Calculations on Ti substituting for V in scheelite-type LuVO4 in I41/a (1 in 4) with HSEsol (remark: doubtful: a hybrid seldom loses a moment, so this one has probably kept a false state from its start) yield a calculated widest gap near the Fermi level of 3.816 eV, a calculated gap between filled and empty levels of 0.000 eV, a net spin moment of the cell of 0.000 μB and a largest spin moment on one atom of 0.000 μB. As measured, undoped LuVO4 (I41/amd) has a band gap of 3.8 eV (single crystal).